DFT results

YCuSn (P6_3mc), on the lattice of YAuSn / SevenNet-l3i5 (machine-learned potential) (remark: without LO-TO splitting) / highest phonon wavenumber at q = 0 (without LO–TO splitting) 144 cm^-1
SrNiZnAl2 (I4mm), on the lattice of SrPtZnAl2 / PET-OMat-S (machine-learned potential) (remark: without LO-TO splitting) / highest phonon wavenumber at q = 0 (without LO–TO splitting) 260 cm^-1
Ti3MoCuNi (I4/mmm), +2% biaxial strain in the (110) plane / r2SCAN (remark: without LO-TO splitting) / highest phonon wavenumber at q = 0 (without LO–TO splitting) 275 cm^-1
LuO2 (P-1), on the lattice of YO2 / PBEsol (remark: without LO-TO splitting) / highest phonon wavenumber at q = 0 (without LO–TO splitting) 996 cm^-1
Co3Si (P63/mmc), +2% biaxial strain in the (10-10) plane / PET-MAD-S 1.6 (machine-learned potential) (remark: without LO-TO splitting) / highest phonon wavenumber at q = 0 (without LO–TO splitting) 357 cm^-1
TiCuAl2 (P4/mmm) / PBEsol (remark: without LO-TO splitting) / highest phonon wavenumber at q = 0 (without LO–TO splitting) 382 cm^-1
Ba3SeTe2 (P-3m1) / r2SCAN (remark: without LO-TO splitting) / highest phonon wavenumber at q = 0 (without LO–TO splitting) 138 cm^-1
Hf4RhAg (P4/mmm) / PET-MAD-S 1.6 (machine-learned potential) (remark: without LO-TO splitting) / highest phonon wavenumber at q = 0 (without LO–TO splitting) 160 cm^-1